First-principles data

| formula | case | method | remark | ¹⁷O quadrupole coupling C_Q (eQV_zz/h) [MHz] |
|---|---|---|---|---|
| amorphous InGaZnO4 generated with a cooling rate of 3 K/ps | O atom (bonded to 2 In and 2 Zn at 2.02 to 2.20 Å), pristine structure from quench run 3 | HSE06 on r2SCAN geometries | such values missed their lab check; a learned potential made the glass | 1.57 |